Formula & Space group & System & Theory & Remark & Lowest principal value of the force dipole tensor at defect charge q = 0 (positive when it dilates the crystal) [eV] & Middle principal value of the elastic dipole tensor Pij at q = 0 (positive = expands the crystal) [eV] & Highest principal component of the elastic dipole tensor, P_max (charge state 0, positive for expansion of the host) [eV] \\
\hline
α-quartz SiO2 & P3221 & interstitial N, in its lowest form at each charge & r2SCAN & the supercell may bias an open shell's anisotropy; not checked against measurements & 0.4 & 3.5 & 4.6 \\